Within SevenNet-l3i5 (machine-learned potential), a Br(Te) center (site 3 of 3) in trigonal TiPt2Se3Te3 (space group P3m1, No. 156) (substitution level 1/12) (remark: doubtful: it includes the strain energy of another functional's geometry) is found to have a substitution energy of 0.27 eV.

A Hf(Li) center in LiNbO3-type LiTaO3 (substitution level 1/8) was studied in SevenNet-l3i5+D3(BJ) (machine-learned potential), where its substitution energy equals 1.05 eV.